Simulation summary

| Formula | Space group | Case | Method | Remark | Result | measured |
|---|---|---|---|---|---|---|
| A15 Nb3Pb | Pm-3n | - | WC | - | DOS near EF (about ±0.4 eV) 1.180 states/eV per atom | - |
| ordered Sn0.5Ge0.5S2 | I4_1/a | 2D form, 1L | LDA | - | cleavage energy Ecl 0.23 J m⁻² | - |
| BiCdClO2 | P2_1/m | - | PBE+D3(BJ) | - | K0 46 GPa | - |
| Ge5STe4 | Cm | - | PET-OMat-S (machine-learned potential) | - | VRH shear modulus G 18.35 GPa; polycrystalline Young's modulus (Hill) 45.57 GPa; Poisson's ratio (Voigt–Reuss–Hill average) 0.242; longitudinal wave speed cL in a polycrystal 3.115 km s⁻¹; transverse wave speed cT in a polycrystalline solid 1.817 km s⁻¹; Debye characteristic temperature from elastic data 199.9 K | - |
| BN | P-6m2 | 2D form, 3 monolayers | rev-vdW-DF2 | - | CBM depth below vacuum 1.57 eV | BN (cubic, F-43m): electron affinity = -0.3 eV |
| scandium aluminum gallium nitride Sc4AlGaN6 | Cm | - | SevenNet-l3i5 (machine-learned potential) | - | V/N 12.7 Å^3/atom | - |
| GeO4Zr(100) slab | C2/m | 11.2 Å thick film | PBEsol | - | VBM depth below vacuum 6.80 eV | - |
| ordered SnSe1.75S0.25 | R3m | - | PBE | doubtful: it includes the strain energy of another functional's geometry | ΔH_mix relative to SnS2 (Fd-3m) and SnSe2 (Fd-3m) 1.679 meV/atom | - |
| ordered InP0.25As0.5Sb0.25 | P3m1 | Sn incorporated on the P sublattice (SnP), 1/4 substitution | LAK | doubtful: it includes the strain energy of another functional's geometry | substitution energy E_sub 1.40 eV | - |
| LiP5 | Pna21 | (100) surface, 15.8 Å film | HSE06 | doubtful: the cells may differ in a second way, such as a distortion that only some of them made, so their differences needn't come from the stated change | calculated bandgap 1.43 eV | - |
| calcium magnesium cobalt sulfide CaMgCo4S8 | F-43m | - | SCAN | - | heat of formation -0.86 eV/atom | - |
| ordered In0.25Al0.125Ga0.625 | Fmmm | - | PBE | - | avg. distance from Ga to its 11 NNs 3.040 Å | - |